DFT results

Q: What does HSE06 hybrid DFT give for a neutral Mn vacancy (next to 4 Nb and 4 Ta) in TaNb2Mn3 (P4/mmm) (24-atom cell)?
A: The D(E) averaged from about 0.4 eV below to about 0.4 eV above EF is 0.276 states/eV per atom.

Task: estimate the DFT-LDA result for Mo-site Bi (site 2 of 2) in orthorhombic TaMo₂TiSe₈ (Pmm2, No. 25) (1/8 substitution).
Answer: D(E) averaged from about 0.4 eV below to about 0.4 eV above EF 0.555 states/eV per atom

Q: What does TM give for Ta-site vanadium (site 2 of 3) in rhombohedral Nb₂Ta₅C₇ (R3̄m, No. 166) (dopant: V, 6.67%)?
A: The D(E) averaged from about 0.4 eV below to about 0.4 eV above EF is 0.346 states/eV per atom.

Task: estimate the DFT (PBEsol) result for a neutral missing Rh atom in tetragonal Rh₂MoMg (P4/mmm, No. 123) (32-atom simulation cell).
Answer: D(E) averaged from about 0.4 eV below to about 0.4 eV above EF 0.681 states/eV per atom

Task: estimate the SOGGA result for a neutral interstitial H atom in tetragonal ZnCa₄Ba (P4/mmm, No. 123) (24-atom simulation cell).
Answer: D(E) averaged from about 0.4 eV below to about 0.4 eV above EF 1.117 states/eV per atom

Q: What does DFT (PBEsol) give for tetragonal Pb₂ZnCdAs₄ (I4̄, No. 82)?
A: The D(E) averaged from about 0.4 eV below to about 0.4 eV above EF is 0.133 states/eV per atom.

Task: estimate the r2SCAN meta-GGA result for a neutral native Pt interstitial in monoclinic Pt₃Ba₂ (C2/c, No. 15) (30-atom simulation cell).
Answer: D(E) averaged from about 0.4 eV below to about 0.4 eV above EF 0.313 states/eV per atom

Q: What does vdW-DF3-opt1 give for Sn substituting for Ge in Ti5Ge3 (P-31m) (1 in 18)?
A: The D(E) averaged from about 0.4 eV below to about 0.4 eV above EF is 0.785 states/eV per atom.

Task: estimate the r2SCAN meta-GGA result for vanadium-site Mn in tetragonal FeVTi₂ (P4/mmm, No. 123) (1/8 substitution).
Answer: D(E) averaged from about 0.4 eV below to about 0.4 eV above EF 0.842 states/eV per atom

Task: estimate the HSE06 hybrid DFT result for a neutral missing W atom (next to 4 Nb, 2 Ta and 2 W) in tetragonal W₅Nb₂Ta (I4/mmm, No. 139) (32-atom simulation cell).
Answer: D(E) averaged from about 0.4 eV below to about 0.4 eV above EF 0.539 states/eV per atom

Q: What does N12 give for Ge-site Ga in L12 Fe₃Ge (1/8 substitution)?
A: The D(E) averaged from about 0.4 eV below to about 0.4 eV above EF is 0.896 states/eV per atom, the spin polarisation in the vicinity of the Fermi level is -53.44 %, the M_tot per cell is 50.35 μB and the max. atomic spin moment ms is 2.132 μB.

Q: What does HISS give for tetragonal Ni₂PdPt₃Fe₆ (P4/mmm, No. 123)?
A: The D(E) averaged from about 0.4 eV below to about 0.4 eV above EF is 0.355 states/eV per atom, the spin polarisation in the vicinity of the Fermi level is -43.39 % and the max. atomic spin moment ms is 3.419 μB.